beta-quartz GeO2 (P6222); RPBE; computed E$_{g}$: 2.5 eV; vs measured: GeO2 (rutile, P42/mnm): optical gap 5.35 eV (direct-allowed transition)
CuAu-ordered GaAs$_{0.5}$P$_{0.5}$, -4.5% (001) biaxial strain; WC; computed direct gap E$_{g}$,dir: 1.165 eV; vs measured: GaAs0.5P0.5 (alloy, F-43m): smallest direct gap 2.04 eV (polycrystal, 1e+17 carriers per cm³, 300 K, electroreflectance)
PdSe (Fm-3m); DFT (r2SCAN); average DOS within approximately ±0.2 eV of the Fermi level: 0.562 states/eV per atom; average electron speed at the Fermi level: 9.523 10⁵ m/s; Voigt–Reuss–Hill shear modulus: 29.95 GPa; VRH-averaged elastic modulus E: 82.97 GPa; C11: 231.2 GPa; C12: 65.23 GPa
CsGeI2Br (Pmmm), +1% biaxial strain in the (001) plane; DFT (PBEsol); lattice parameter a: 4.379 Å; b lattice parameter: 5.470 Å; c-axis lattice parameter: 7.923 Å; density: 4.718 g/cm³; average distance from each atom to its closest neighbor: 3.088 Å; shortest bond length from Cs to its first coordination sphere: 3.961 Å
InAlN2 (P3m1); DFT (LDA); volume: 13 Å3/atom
CuAu-ordered Ga$_{0.5}$Al$_{0.5}$N, -0.5% (110) biaxial strain; HSE06@PBE; computed E$_{g}$: 4.0 eV
ordered Mg$_{0.75}$Zn$_{0.25}$O (P4/mmm, tetragonal), -1.2% uniaxial strain parallel to [001]; PET-OMat-S (machine-learned potential); volume: 10 Å3/atom
Si7C4Ge3 (Imm2), -3.6% biaxial strain in the (001) plane, other dimensions held; MACE-MPA-0 (machine-learned potential); strain energy E$_{s}$: 35.28 meV atom⁻¹; average in-plane stress (tensile positive): -12.70 GPa
double perovskite NbScBa$_{2}$O$_{6}$ (Fm$\bar{3}$m, cubic), -0.8% (001) biaxial strain; DFT (PBEsol); wavenumber of the lowest-lying optical phonon at the Brillouin zone centre (negative if imaginary): 68.50 cm⁻¹; average high-frequency dielectric constant: 5.254; polarization-averaged long-wavelength refractive index: 2.292; Δn (n$_{e}$ − n$_{o}$): -0.008
Cu$_{5}$In$_{3}$O$_{4}$ (C2/m, monoclinic); SevenNet-0 (machine-learned potential); wavenumber of the lowest-lying optical phonon at the Brillouin zone centre (negative if imaginary): -52.02 cm⁻¹
WSnO$_{5}$ (I4mm, tetragonal), pressure: 3 GPa; DFT (r2SCAN); computed direct gap E$_{g}$,dir: 3.165 eV
MoTaHfC$_{3}$ (P$\bar{3}$m1, trigonal), -1.5% uniaxial strain parallel to [11$\bar{2}$0]; DFT (PBEsol); volume: 11 Å3/atom